Calculated properties

When GaAs (space group P42/mnm) is calculated with GW (G0W0 from HSE06), the calculated band gap is 1.43 eV. In experiments on GaAs (zincblende, F-43m), the band gap is 1.42 eV (298 K). We ran HSE06+D3(BJ) on HfSTe (space group P2/m) and found that its calculated band gap is 0.00 eV.